Computed values

DFT-PBEsol gives In4PAs2Sb (Pmm2) (biaxially strained by +2.4% in the (001) plane, cell otherwise fixed) an energy relative to the unstrained cell of 11.61 meV/atom and a mean in-plane stress, positive in tension of 2.552 GPa.
DFT (r2SCAN) predicts that TaTiSi2 (R-3m) (-3% biaxial strain in the (0001) plane) has a computed band gap of 0.00 eV.
rigid-ion Morse (force field) gives ordered Mg0.5Zn0.5O (R3m) ((0001) biaxial strain, ε = +0.8%) a volume of 12.0 Å³ per atom.
PBE+D3(BJ) gives zirconium silicon selenide (P4/nmm) (remark: doubtful) an elastic constant C44 of 87.75 GPa, a Poisson's ratio (Hill average) of 0.211, a longitudinal speed of sound in a polycrystal of 6.198 km/s, a transverse speed of sound in a polycrystal of 3.753 km/s and an elastic Debye temperature of 471.5 K.
DFT-PBEsol gives Au2AgCu (Fm-3m) (lattice parameters set to Pt2AgCu values) a computed band gap of 0.00 eV.
DFT (r2SCAN) gives Li3Al2 (R-3m) ((11-20) biaxial strain, ε = +1.2%) a volume of 16.4 Å³ per atom.
PBE+D3(BJ) predicts that ZrPI (P3m1) has a bulk modulus of 33 GPa.
DFT-PBEsol gives Sc2MgTl (Fm-3m) a lowest optical phonon at the zone centre (negative if imaginary) of 128.8 cm⁻¹.
DFT-PBEsol gives Sr2RuNbO6 (C2/m) (+1.6% biaxial strain in the (001) plane, other dimensions held) a computed band gap of 0.00 eV.
PET-OMat-S (machine-learned potential) gives LuScMn2O6 (P-3m1) a lowest optical phonon at the zone centre (negative if imaginary) of -37.74 cm⁻¹.
DFT-PBE gives Mg2CdZnS4 (R-3m) a mean electron effective mass of 0.28 electron masses.
DFT (LDA) predicts that AlSb (P4/mmm) (on the lattice of GaSb) (remark: doubtful) has a mean Fermi velocity of 9.677 10⁵ m/s.
SevenNet-0 (machine-learned potential) gives LaCoMnSi2 (I-4m2) a bulk modulus of 102 GPa.
HSE06@PBE predicts that stannic bromide (P2_1/c) (+2.25% shear, axes [010] and [001]) has a computed smallest direct gap of 3.684 eV.
DFT-PBEsol predicts that Cd5Zn5S2Te8 (Cm) has a lattice constant a of 35.62 Å, a lattice constant b of 4.340 Å, a lattice constant c of 7.526 Å, a density of 5.647 g/cm³, a mean distance to the nearest neighbour of 2.599 Å and a β of the conventional cell of 93.94 °.
PET-MAD-S 1.6 (machine-learned potential) gives Cd3ZnTe4 (Cmmm) a volume of 27.5 Å³ per atom.
DFT-PBE predicts that ordered Sc0.5Al0.5N (R-3m) has a shear modulus (Hill average) of 154.4 GPa, a Young's modulus (Hill average) of 374.9 GPa, an elastic constant C11 of 445.2 GPa, an elastic constant C12 of 122.4 GPa and an elastic constant C13 of 81.08 GPa.
DFT-PBEsol predicts that RbLaS2 (R-3m) (remark: without LO-TO splitting) has a highest zone-center phonon frequency of 239 cm⁻¹.
PW91 gives SrCaFeTaO6 (F-43m) (remark: doubtful: it includes the strain energy of another functional's geometry) a formation energy of -2.56 eV per atom.
DFT (LDA) predicts that OsCo (Pm-3m) has a net magnetic moment of 0.65 μB per atom.
PET-OMAD-S (machine-learned potential) gives In3Ga3P4As2 (Cm) a shear modulus (Hill average) of 33.06 GPa and a Young's modulus (Hill average) of 84.84 GPa.
DFT (r2SCAN) gives D019 Ti3In (P6_3/mmc) a formation energy of -0.19 eV per atom.
MACE-MPA-0 (machine-learned potential) predicts that CaMgPt6O8 (Pm-3) has a lowest optical phonon at the zone centre (negative if imaginary) of 17.94 cm⁻¹.
DFT (r2SCAN) gives Pb2ZrHfO6 (Pmm2) ((001) biaxial strain, ε = +2%) a computed band gap of 2.60 eV.